First-principles data

formula & symmetry & theory & remark & mixing energy relative to CdO and CdS in the Fm$\bar{3}$m structure [meV/atom] \\
\hline
Cd$_4$SO$_3$ & Pm$\bar{3}$m & r²SCAN & doubtful: the cell and its end members may not have kept one structure & 162.7 \\